Computed values

Compound  Symmetry  System  Functional  Calculated band gap [eV]
TiNiAl₂ (001) surface  Cmcm  6.2 Å film  HSE06 hybrid DFT  0.00